Calculated properties

Formula, System, Method, Remark, Result
amorphous SiO2 with 4.1 OH per nm², "reaction [C4H12NSi]* + Ru(acac)2(CO)2 → [C4H12NSi]Ru(acac)2(CO)* + CO (Ru(acac)2(CO)2 = bis(acetylacetonato)dicarbonylruthenium) at a full inhibitor layer of bis(dimethylamino)dimethylsilane (bound by SiMe2(NMe2)2 + H* → SiC4H12N* + C2H7N; 2.1 per nm²), less one molecule per cell,, 1.45 nm² cell", HSE06-D3(BJ)//r²SCAN+rVV10, not checked against measurements; one patch of a glass that a learned potential made; the reference layer relaxed to a lower form; the slab has a lower form, transition-state energy (relative to the separated reactants) 1.29 eV; activation barrier (from the adsorbed state) 2.47 eV; reaction energy (from the separated reactants to the adsorbed products) 0.30 eV; reaction energy (from the separated reactants to the separated products) 0.30 eV
a-Si3N4 with an areal density of 4.3 per nm² for NH2 and 4.3 per nm² for NH, "reaction N-H* + HfCp(NMe2)3 → N-Hf(C5H5)(NMe2)2* + HNMe2 (HfCp(NMe2)3 = (cyclopentadienyl)tris(dimethylamido)hafnium) at a full inhibitor layer of hexafluoroacetylacetone (enol) (bound by Hhfac + NH2* → C5HO2F6* + NH3; 1.7 per nm²), A = 1.16 nm² per cell", optB88-vdW//r²SCAN+rVV10, not checked against measurements; an unconfirmed saddle; its edge-sharing tetrahedra may be unusually reactive; one patch of a glass that a learned potential made; the slab has a lower form, "transition-state energy (relative to the separated reactants) 1.02 eV; activation barrier (from the adsorbed state) 1.95 eV; shift of the transition-state energy by the inhibitor (inhibited less uninhibited surface, each at its best site) 1.64 eV"
bare TiN(100) surface, "reaction [C4H9S]* + Hf(NMe2)4 → NMe2* + [C4H9S]Hf(NMe2)3 (Hf(NMe2)4 = tetrakis(dimethylamido)hafnium) at a full inhibitor layer of butanethiol (bound by BuSH → C4H9S* + ½ H2; 5.6 per nm²), less one molecule per cell,, A = 1.78 nm² per cell", r²SCAN+rVV10, "not checked against measurements; from a constrained structure, not a true saddle; the reference layer relaxed to a lower form", transition-state energy (relative to the separated reactants) 2.55 eV
bare Ru(0001), "reaction HfCpCl3 → Hf(C5H5)Cl2* + Cl* (HfCpCl3 = trichloro(cyclopentadienyl)hafnium) at a full inhibitor layer of (dimethylamino)trimethylsilane (bound by SiMe3(NMe2) → SiC5H14N* + ½ H2; 1.9 per nm²), less one molecule per cell,, 1.57 nm² cell", r²SCAN+rVV10, not checked against measurements; an unconfirmed saddle, "transition-state energy (relative to the separated reactants) -2.69 eV; activation barrier (from the adsorbed state) 0.15 eV; shift of the transition-state energy by the inhibitor (inhibited less uninhibited surface, each at its best site) 0.19 eV"
amorphous Al2O3 with 7.2 OH per nm², "reaction [C4H10O3Si]H* + MoO2Cl2 → [C4H10O3Si]MoO2Cl* + HCl at a full inhibitor layer of butyltrihydroxysilane (bound by Si(nBu)(OH)3 + OH* → SiC4H11O3* + H2O; 3.6 per nm²), less one molecule per cell,, 1.11 nm² cell", ωB97M-V//r²SCAN+rVV10, not checked against measurements; an unconfirmed saddle; one patch of a glass that a learned potential made; the reference layer relaxed to a lower form; the slab has a lower form, transition-state energy (relative to the separated reactants) 0.04 eV; activation barrier (from the adsorbed state) 0.98 eV
clean Cu(111), "reaction RuCp2 → C10H9Ru* + H* (by C-H scission; RuCp2 = bis(cyclopentadienyl)ruthenium) at a full inhibitor layer of butanethiol (bound by BuSH → C4H9S* + ½ H2; 6.1 per nm²), A = 1.48 nm² per cell", rev-vdW-DF2//r²SCAN+rVV10, "not checked against measurements; a surface atom is drawn up, over an unknown barrier; from a constrained structure, not a true saddle", "transition-state energy (relative to the separated reactants) 4.18 eV; activation barrier (from the adsorbed state) 4.53 eV; shift of the transition-state energy by the inhibitor (inhibited less uninhibited surface, each at its best site) 3.71 eV"
amorphous HfO2 with 6.7 OH per nm², "reaction O-H* + Hf(NMe2)4 → O-Hf(NMe2)3* + HNMe2 (Hf(NMe2)4 = tetrakis(dimethylamido)hafnium) at a full inhibitor layer of trichloro(propyl)silane (bound by Si(nPr)Cl3 + H* → SiC3H7Cl2* + HCl; 2.5 per nm²), less one molecule per cell,, 1.19 nm² cell", HSE06-D3(BJ)//r²SCAN+rVV10, "not checked against measurements; a surface atom is drawn up, over an unknown barrier; from a constrained structure, not a true saddle; one patch of a glass that a learned potential made; the top may be a constrained point on the way into the layer", "transition-state energy (relative to the separated reactants) 0.13 eV; activation barrier (from the adsorbed state) 1.27 eV; shift of the transition-state energy by the inhibitor (inhibited less uninhibited surface, each at its best site) 2.19 eV"
clean W(110), "reaction [C3H9O3Si]* + Hf(NMe2)4 → NMe2* + [C3H9O3Si]Hf(NMe2)3* (Hf(NMe2)4 = tetrakis(dimethylamido)hafnium) at a full inhibitor layer of trimethoxy(phenyl)silane (bound by SiPh(OMe)3 → SiC9H13O3* + ½ H2; 1.3 per nm²), A = 1.48 nm² per cell", r²SCAN+rVV10, "not checked against measurements; from a constrained structure, not a true saddle", transition-state energy (relative to the separated reactants) 0.07 eV; activation barrier (from the adsorbed state) 1.16 eV